* Ru(EtCp)2 adsorbed on bare rutile SnO2(110), coverage 0.78 per nm², intact: r2SCAN+rVV10 minimum C-Sn distance between adsorbate C and surface Sn 2.46 Å, largest change in d(C–C) from the free to the adsorbed molecule 0.036 Å, largest change in Ru-C bond length on adsorption 0.030 Å, largest change in C-H bond length on adsorption 0.021 Å